Task: estimate the rev-vdW-DF2//r2SCAN+rVV10 result for the reaction O-H* + ZnMe2 → O-ZnMe* + CH4 (first ligand exchange) on α-cristobalite SiO2(101) with 4.9 single silanols per nm² (1.63 nm² cell) (remark: r2SCAN+rVV10 missed its lab check on barriers).
Answer: activation barrier (from the adsorbed state) 0.60 eV, transition-state energy (relative to the separated reactants) 0.21 eV, reverse barrier (from the adsorbed products) 1.49 eV and overall barrier (largest rise from any state to a later one, desorption included) 0.60 eV

Q: What does r2SCAN give for an O atom (bonded to 2 Ga and 1 Zn; 3.10 Å from the defect) at interstitial H (charge -1; as a hydroxyl; nearest metals Zn at 2.4 Å, Zn at 2.6 Å, Ga at 2.7 Å, In at 2.7 Å and In at 3.0 Å) in non-crystalline In–Ga–Zn oxide with [In]:[Ga]:[Zn] = 3:2:1 (remark: such values missed their lab check; a learned potential made the glass; metals trap two of the electrons, and in HSE06 such forms are almost never as stable as charge +1; includes a lasting rearrangement of the glass)?
A: The quadrupole coupling C_Q of ¹⁷O is 5.59 MHz and the field-gradient asymmetry η is 0.48.

Q: What does harmonic transition-state theory on RPBE//rev-vdW-DF2 give for the reaction CoH(PF3)4* → CoH(PF3)3* + PF3* on Co/Si-terminated CoSi(100) precovered with 6.4 Cl per nm² (lateral cell area: 1.56 nm²) (remark: may be too fast, as any rise to the separated fragments isn't counted; the reactant is unbound in this method, so this means little)?
A: The log10 of the forward rate constant in s⁻¹ (200 °C) is -6.4, the log10 of the forward rate constant in s⁻¹ (300 °C) is -3.0 and the log10 of the forward rate constant in s⁻¹ (400 °C) is -0.7.

Task: estimate the rev-vdW-DF2 result for the Ru(CHD)(CO)3* → Ru(CO)3* + CHD* step on Ru(10-15) (chd: 1,3-cyclohexadiene) (remark: the barrier may be far too high, as the path may not begin at the reactant's lowest pose; it probably has a faster way to split; DFT didn't follow the whole path).
Answer: zero-point correction to the forward barrier -0.08 eV

Q: What does HISS give for a V_N–2H complex near the Si3N4/Si(001) interface (z = 0.3 Å into amorphous Si3N4, with z = 0 at interface 1) (remark: one site in one model; the defect moves or rebonds away from this site; not checked against measurements)?
A: The binding energy (positive if bound) relative to 2 free H atoms (charge -1 before and after) is 6.91 eV and the binding energy (positive if bound) relative to 2 free H atoms (Fermi level at the CBM of Si) is 6.91 eV.

Q: What does rev-vdW-DF2//r2SCAN+rVV10 give for the ligand transfer F* + Ga(CH3)3 → CH3* + GaF(CH3)2, which hands CH3 to a top In atom (originally bonded to 6 F) on InF3(01-12) surface (A = 1.17 nm² per surface cell) (remark: r2SCAN+rVV10 missed its lab check on barriers; a higher saddle may lie on the way; a ligand has nearly transferred in the adsorbed state; a more strongly bound state lies off this path; the barrier may be largely the molecule's release from another site; the saddle may be that of another motion)?
A: The overall barrier (largest rise from any state to a later one, desorption included) is 1.26 eV.

Task: estimate the HSE06 ΔSCF result for a Si atom (bonded to 4 O at 1.59 to 1.63 Å; 7.3 Å from the defect's centre; 0.6 Å into the amorphous SiO2 from the interface) at interstitial H (charge +1; 2.1 Å into the amorphous SiO2 from the interface) in a stack of amorphous SiO2 with an orthorhombic Hf0.5Zr0.5O2(100) overlayer (remark: atoms' shifts narrowly missed their lab check; one small model of the interface; the alloy is an ordered stand-in; the frozen core made Si's shifts 12% too large in test molecules).
Answer: core-level Si 2p binding-energy shift (relative to the mean line inside the amorphous SiO2 without the defect) -0.53 eV

Task: estimate the PBEsol result for an α-In2Se3-type monolayer of In2S2Se (S-In-S-In-Se from the bottom) (polar form = the one with the fourfold metal at the bottom, this one polar too but AbBaC-stacked, on a lattice relaxed for itself) (remark: not checked against measurements).
Answer: energy relative to the polar form 6.71 meV per 5-atom cell

Task: estimate the transition-state theory with Eckart tunneling on PW6B95-D3(BJ)//ωB97X-D3(BJ) result for MoOCl4 + HBr → Mo(OH)BrCl4 (addition, gas phase) (remark: not checked against measurements; may be far slower at low pressure).
Answer: log10 of the rate constant in cm³ molecule⁻¹ s⁻¹ (100 °C, high-pressure limit) -26.8, log10 of the rate constant in cm³ molecule⁻¹ s⁻¹ (200 °C, high-pressure limit) -24.1, log10 of the rate constant in cm³ molecule⁻¹ s⁻¹ (300 °C, high-pressure limit) -22.2 and log10 of the rate constant in cm³ molecule⁻¹ s⁻¹ (400 °C, high-pressure limit) -20.8

Task: estimate the PBEsol result for the band of the rock of NH2 bonded to Si (one mode per cell) at the reacting site after the step N-H* + SiMe3(NMe2) → N-SiMe3* + HNMe2 on (10-10)-oriented β-Si3N4 with 4.5 NH2 and 4.5 NH surface species per nm² (A_cell = 1.3 nm²) (remark: such values missed their lab check in r2SCAN+rVV10; the product may have lower forms).
Answer: harmonic wavenumber 921 cm-1

Q: What does RPBE give for the TaC(100)-supported Fe_5 cluster (bare support) (best structure from the search, no reaction with the substrate) (remark: the same calculation in r2SCAN+rVV10 missed its lab check; its magnetic state differs between methods)?
A: The binding energy per atom against isolated adatoms (positive if bound) is 0.82 eV, the energy to detach one atom as an isolated adatom is 0.95 eV, the energy per atom relative to the bulk metal is 0.84 eV, the binding energy per atom against free atoms (positive if bound) is 3.42 eV and the energy to split into adsorbed clusters of 3 and 2 atoms is 1.39 eV.

Task: estimate the PBEsol ΔSCF on r2SCAN+rVV10 geometries result for an N atom (in C12H30N4W; bonded to 2 C and W, and to Hf of the surface; N-C 1.47 Å, N-W 2.14 Å, N-surface Hf 2.43 Å) of reacted W(NtBu)2(NMe2)2 (turned into C12H31N4OW (with OH from the slab, on Hf and O)) on (-111)-oriented monoclinic HfO2 after surface hydroxylation (2.3 × 10¹⁴ terminal and 2.3 × 10¹⁴ bridging OH groups/cm²) (adsorption density 0.57 nm⁻²) (remark: not checked against measurements; other products may be lower).
Answer: core-level N 1s binding-energy shift (relative to N bonded to 2 C and W in gaseous W(NtBu)2(NMe2)2) 0.03 eV

Task: estimate the PBEsol on r2SCAN geometries result for scandium incorporated on the aluminum sublattice (ScAl) in NbAl3 (space group I4/mmm, No. 139) (lowest-energy inequivalent site) (remark: not checked against measurements).
Answer: solution energy (against bulk Sc and bulk Al) 0.55 eV

Task: estimate the rev-vdW-DF2 result for an ordered monolayer of the carboxylic acid C7H5F9O2 (R-COOH → RCOO* + ½ H2, R = 1H,1H,2H,2H-perfluorohexyl) on unfunctionalized TiN(100) (Γ = 3.74 molecules nm⁻², 2/cell) (remark: this kind of calculation missed its lab check; such tilts were far too large).
Answer: mean tilt of the tails from the surface normal 35.5 degrees

Q: What does RPBE//r2SCAN+rVV10 give for the ligand transfer F* + Si(CH3)4 → CH3* + SiF(CH3)3, which hands CH3 to the added Zr atom (originally bonded to 6 F) on β-ZrF4(100) slab with one ZrF4 unit added (A = 1.54 nm² per surface cell) (remark: not checked against measurements)?
A: The adsorption energy before reaction (negative if bound) is 0.73 eV, the reaction energy (from the separated reactants to the separated products) is 0.89 eV, the reaction energy (from the separated reactants to the adsorbed products, before desorption) is 0.82 eV and the desorption energy of the gaseous product is 0.06 eV.

Task: estimate the RPBE//rev-vdW-DF2 result for CH3 adsorbed on Mo(110) precovered with 2.3 (EtCp) per nm² (1.75 nm² cell) (remark: the same calculation in rev-vdW-DF2 missed its lab check on clean surfaces).
Answer: adsorption energy (negative if bound) -1.38 eV